BaCa2Mg (Fm-3m, No. 225) by AM05+SOC (remark: doubtful) => average Fermi velocity 3.353 10⁵ m/s